Computed values

crystal & space group & case & method & formation energy [eV] \\
\hline
Mg5AgSn4 & P4/mmm & neutral H interstitial, 40-atom cell, from the pure elements & PET-MAD-S 1.6 (machine-learned potential) & 0.80 \\